Calculated properties

Compound, Space group, Theory, Result
MgZr8, #139, r²SCAN, plasma energy 2.62 eV; square root of the mean-square Fermi velocity 2.46 ×10⁵ m/s; ρ0 × λ 19.5 ×10⁻¹⁶ Ω m²; min. plasma freq. 2.32 eV; maximum Drude plasma frequency 2.75 eV; resistivity–mean free path product along the best axis 18.0 ×10⁻¹⁶ Ω m²
LaY3In4, #51, r²SCAN, total magnetic moment per atom 0.04 Bohr magnetons per atom
TiO, P1, HSE, calculated bandgap 0.00 eV
AcCuGa6, #123, r²SCAN, mean atoms-in-molecules (AIM) charge on Ac 1.61 e; mean atoms-in-molecules (AIM) charge on Cu -0.37 e; mean atoms-in-molecules (AIM) charge on Ga -0.21 e
Sr2Au15Sb2, #166, r²SCAN, average imaginary part of the interband relative permittivity (800–2500 nm) 47
Mg16Al12F, #8, r²SCAN, formation energy per atom -0.13 eV/atom
Y4Te7, #111, r2SCAN+rVV10, calculated bandgap 0.00 eV
C10H12N2O2S, #2, r2SCAN+rVV10, effective mass mn* for electrons 4° away from the a axis 2.2 m_e; electron effective mass at 7° from the b axis 19 m_e; electron effective mass at 3° from the normal to the ab plane 36 m_e